Calculated properties

Calculations on NbWAsP3 (space group Cm) with PBE yield a calculated band gap of 0.00 eV.